At the SCAN level, Be2Mg3Se2Te3 in R3m (on the lattice of Be2Cd3Se2Te3) shows a computed band gap of 1.80 eV.
At the DFT (PBEsol) level, ScInO₃ in P2/m shows a me* of 0.56 m0.
According to PET-OMAD-S (machine-learned potential), Cd₂Be₄Se₃Te₃ in P3m1 has a mean atomic volume of 23.0 Å^3/atom.
According to r²SCAN+D3(BJ), C₁₂H₄I₄O₂S₄ in P1̄ (under 4.5 GPa) has a first-shell H bond distance (max.) of 1.076 Å and a (V − V0)/V0 of -16.31 %.